Calculated properties

When the 193Ir nuclear gamma resonance (NGR) spectrum of HfTaCo2Ir2Zn2 (P-4m2) is calculated with r2SCAN, the ΔEQ(Ir) is -0.24 mm/s, the Ir-site Vzz is -1.49 ×10²¹ V/m² and the EFG asymmetry parameter η at the Ir site is 0.47. We ran r2SCAN on the 197Au nuclear gamma resonance (NGR) spectrum of Sc2PtAuGa4 (Amm2) and found that its ΔEQ(Au) is 1.27 mm/s, its Au-site Vzz is 11.7 ×10²¹ V/m² and its EFG asymmetry parameter η at the Au site is 0.37.